First-principles data

- amorphous indium gallium oxide with an atomic In:Ga ratio of 1:5, Ga atom (bonded to 4 O at 1.80 to 1.90 Å), defect-free quenched configuration #7: HSE06 on r2SCAN geometries (remark: such values missed their lab check; a learned potential made the glass) NQCC C_Q for Ga-71 -19.7 MHz
- non-crystalline Ga<sub>2</sub>O<sub>3</sub>, Ga atom (bonded to 4 O; 3.95 Å from the defect) at interstitial H (charge -1; as H on metal; nearest metals Ga at 1.7 Å, Ga at 1.8 Å, Ga at 2.6 Å, Ga at 2.9 Å and Ga at 3.2 Å): LAK on r2SCAN geometries (remark: such values missed their lab check; a learned potential made the glass; usually not the lowest form at this charge; the sign means little, as η is near 1) NQCC C_Q for Ga-71 20.2 MHz
- amorphous gallium zinc oxide with an atomic Ga:Zn ratio of 2:1, Ga atom (bonded to 4 O at 1.81 to 1.85 Å), defect-free quenched configuration #3: r²SCAN (remark: such values missed their lab check; a learned potential made the glass; the sign means little, as η is near 1) NQCC C_Q for Ga-71 5.6 MHz, EFG asymmetry parameter η 0.93
- amorphous 3:1:1 indium-gallium-zinc oxide, Ga atom (neighbours O at 1.81, 1.83, 1.89 and 1.91 Å; nearest metal Ga at 2.63 Å; 2.86 Å from the defect) at an O vacancy (charge +2; the missing O was bonded to 2 In, 1 Ga and 1 Zn; nearest metals Zn at 2.3 Å, In at 2.5 Å, In at 2.7 Å, Ga at 2.9 Å and In at 3.1 Å): HSE06 on r2SCAN geometries (remark: such values missed their lab check; a learned potential made the glass; the sign means little, as η is near 1) NQCC C_Q for Ga-71 -26.0 MHz, EFG asymmetry parameter η 0.93
- amorphous 2:1:2 indium-gallium-zinc oxide, Ga atom (with a share of the trapped electrons; neighbours O at 1.86, 1.95 and 1.98 Å; nearest metal In at 2.62 Å; 1.84 Å from the defect) at an O vacancy holding one H (charge -1; as H on metal; the missing O was bonded to 3 In and 1 Ga; nearest metals Ga at 1.8 Å, In at 2.2 Å, In at 2.4 Å, In at 2.5 Å and Ga at 3.4 Å): HSE06 on r2SCAN geometries (remark: such values missed their lab check; a learned potential made the glass; it may ionize in a larger cell; metals trap two of the electrons, and in HSE06 such forms are almost never as stable as charge +1) NQCC C_Q for Ga-71 -26.9 MHz, EFG asymmetry parameter η 0.38
- amorphous gallium zinc oxide with an atomic Ga:Zn ratio of 5:1, Ga atom (bonded to 6 O; to 5 O without the defect; 3.97 Å from the defect) at interstitial H (charge -1; as a hydroxyl; nearest metals Ga at 2.4 Å, Ga at 2.5 Å, Ga at 2.5 Å, Ga at 2.6 Å and Zn at 2.6 Å): r²SCAN (remark: such values missed their lab check; a learned potential made the glass; metals trap two of the electrons; includes a lasting rearrangement of the glass) NQCC C_Q for Ga-71 -16.6 MHz, EFG asymmetry parameter η 0.48
- amorphous indium gallium oxide with an atomic In:Ga ratio of 3:1, Ga atom (bonded to 4 O; 3.39 Å from the defect) at interstitial H (charge -1; as H on metal; nearest metals Ga at 1.6 Å, In at 2.3 Å, In at 3.0 Å, Ga at 3.4 Å and In at 3.5 Å): r²SCAN (remark: such values missed their lab check; a learned potential made the glass; usually not the lowest form at this charge; includes a lasting rearrangement of the glass) NQCC C_Q for Ga-71 -11.2 MHz, EFG asymmetry parameter η 0.39
- amorphous gallium zinc oxide with an atomic Ga:Zn ratio of 1:2, Ga atom (bonded to 4 O; 3.09 Å from the defect) at an O vacancy with one H 2.4 Å away (charge -1; as H on metal; the missing O was bonded to 1 Ga and 3 Zn; the metals nearest to the vacant site are Zn at 1.6 Å, Ga at 1.8 Å, Zn at 2.0 Å, Zn at 2.5 Å and Zn at 3.5 Å): r²SCAN (remark: such values missed their lab check; a learned potential made the glass; metals trap two of the electrons, and in HSE06 such forms are almost never as stable as charge +1) NQCC C_Q for Ga-71 18.0 MHz, EFG asymmetry parameter η 0.50